With HISS, we obtain for O_i near a-Al$_{2}$O$_{3}$ on β-Ga$_{2}$O$_{3}$(-201) (3.3 Å from interface 1 on the a-Al$_{2}$O$_{3}$ side, q = +2: 3 Al neighbours, q = -2: 3 Al + 1 Ga neighbours) (remark: one site in one model; shallow levels aren't counted; probably a metastable form; the defect moves or rebonds away from this site; its depth differs with its charge) a stable charge with the Fermi level at the VBM of β-Ga$_{2}$O$_{3}$ of 2 e and a stable defect charge with Fermi energy at the conduction band bottom of β-Ga$_{2}$O$_{3}$ of -2 e.

With r2SCAN meta-GGA, we obtain for a single O vacancy in the near-interface region of an amorphous SiO$_{2}$/(-201)-oriented β-Ga$_{2}$O$_{3}$ structure (at a depth of 1.0 Å inside the β-Ga$_{2}$O$_{3}$, measured from interface 1) (remark: one site in one model; shallow levels aren't counted) a stable charge with the Fermi level at the VBM of β-Ga$_{2}$O$_{3}$ of 2 e and a stable defect charge with Fermi energy at the conduction band bottom of β-Ga$_{2}$O$_{3}$ of 0.00 e.